Calculated properties

We ran HSE06 on r2SCAN geometries on an O atom (bonded to 2 In and 1 Ga; 3.14 Å from the defect) at an O vacancy holding one H (charge +1; as H on metal; the missing O was bonded to 1 In, 1 Ga and 1 Zn; nearest metals Zn at 1.8 Å, Ga at 2.2 Å, In at 2.2 Å, Ga at 3.2 Å and Zn at 3.7 Å) in low-density a-InGaZnO4 (ρ = 4.75 g/cm³) (remark: such values missed their lab check; a learned potential made the glass; the sign means little, as η is near 1) and found that its quadrupole coupling C_Q of ¹⁷O is -5.17 MHz.